Simulation summary

| formula | system | method | largest Cl-Mo-O angle [degrees] |
|---|---|---|---|
| gaseous MoCl5(thf) | name: pentachloro(tetrahydrofuran)molybdenum | ωB97X-D3(BJ) | 180 |
| gaseous MoCl5(thf)⁺ | singlet, cation of: pentachloro(tetrahydrofuran)molybdenum | ωB97X-D3(BJ) | 180 |